We ran GGA-PBEsol on the band of the C-H stretch of CH3 bonded to N (mixed with the antisymmetric C-H stretch of CH3 bonded to N; the higher in wavenumber of 2 such; one mode per cell) at the reacting site after the step La-O-H* + Hf(NMe2)4 → La-O-Hf(NMe2)3* + HNMe2 (earlier: LaCp3 binds at O-H and loses Cp as CpH, then H2O replaces the grafted group's Cp with OH, releasing CpH (twice)) on (101)-oriented alpha-cristobalite SiO₂ with 4.9 Q3 Si-OH surface sites per nm² (cell covering 1.6 square nanometres) (remark: another conformer than in r2SCAN+rVV10; other bonds also changed, which the equation doesn't show; the product may have lower forms) and found that its average length of the stretching bonds is 1.111 Å.